At the HSE06 level, CsNaAgBr3 in P21/m shows a calculated VBM–CBM gap of 3.73 eV.

At the HSE06 level, orthorhombic GaBr₂F in #52 shows a calculated VBM–CBM gap of 4.38 eV.

According to HSE06, monoclinic PrPmO₂(O₂) in #8 (remark: 4f levels left out) has a calculated VBM–CBM gap of 5.25 eV.

At the r²SCAN+rVV10 level, C7H11ClN2O2S in P-1 shows a calculated VBM–CBM gap of 3.49 eV.

At the HSE06 level, Pb2MgFeO6 in R3 shows a calculated VBM–CBM gap of 0.45 eV.

At the HSE06 level, BaC2O4 in P-1 shows a calculated VBM–CBM gap of 4.88 eV.

At the r2SCAN level, tetragonal La₃Ru₂B₂N₃ in #139 shows a calculated VBM–CBM gap of 0.00 eV.

According to HSE06, monoclinic Y₂NICl₂ in #12 has a calculated VBM–CBM gap of 2.86 eV.

At the HSE06 level, Cs2AgCrCl6 in Fm-3m shows a calculated VBM–CBM gap of 2.89 eV.

According to HSE06, La2Pt4As3P in P-4m2 has a calculated VBM–CBM gap of 0.00 eV.

At the r²SCAN+U level, orthorhombic Mn₂P₄O₁₃ in #20 shows a calculated VBM–CBM gap of 1.77 eV.

At the HSE06 level, Cu3O2(BO3) in P21/c shows a calculated VBM–CBM gap of 1.23 eV.

At the HSE06 level, orthorhombic Ag₂PdBr₄ in #64 shows a calculated VBM–CBM gap of 1.65 eV.

At the HSE06 level, triclinic Ba₂Se₃S in #1 shows a calculated VBM–CBM gap of 1.71 eV.

According to HSE06, rhombohedral RbCuRu₂O₈ in #148 has a calculated VBM–CBM gap of 0.43 eV.

At the r2SCAN level, orthorhombic Ag₃TiF₈ in #21 shows a calculated VBM–CBM gap of 0.00 eV.